First-principles data

formula & space group & system & functional & remark & result \\
\hline
orthorhombic ordered Sr$_{0.5}$Ca$_{0.5}$TiO$_{3}$ & Cmmm, no. 65 & same cell size and shape as SrCaZr$_{2}$O$_{6}$ & PBE & doubtful & hole mass (harmonic mean over directions) 1.310 m_e \\
SrCaZr2O6 & Pmm2 & - & PW91 & doubtful & hole mass (harmonic mean over directions) 1.808 m_e \\
beta-N$_{4}$Si$_{3}$ & - & ε$_{biax}$ = -0.5% in the (0001) plane & GFN1-xTB (tight binding) & - & hole mass (harmonic mean over directions) 1.656 m_e; energy relative to the unstrained cell 0.720 meV/atom; mean in-plane stress, positive in tension -2.056 GPa \\
tetragonal NbO$_{8}$Si$_{2}$Y & I$\bar{4}$m2, no. 119 & - & PBEsol & - & hole mass (harmonic mean over directions) 2.404 m_e \\
tetragonal O$_{6}$PbSrTi$_{2}$ & P4/mmm, no. 123 & - & r²SCAN & doubtful & hole mass (harmonic mean over directions) 1.410 m_e \\
cubic CaF$_{2}$ & Fm$\bar{3}$m, no. 225 & ε$_{biax}$ = -1% in the (001) plane & PBE & - & hole mass (harmonic mean over directions) 1.996 m_e; energy relative to the unstrained cell 2.091 meV/atom; mean in-plane stress, positive in tension -1.766 GPa \\
2H-SSeW & P6$_{3}$mc, no. 186 & ε$_{biax}$ = +2% in the (0001) plane & optB88-vdW & - & hole mass (harmonic mean over directions) 0.708 m_e; energy relative to the unstrained cell 11.51 meV/atom; mean in-plane stress, positive in tension 4.629 GPa \\
BaSrHf2O6 & P4/mmm & +1% uniaxial strain along [010] & r²SCAN & - & hole mass (harmonic mean over directions) 1.306 m_e; energy relative to the unstrained cell 1.123 meV/atom; uniaxial stress, positive in tension 2.516 GPa \\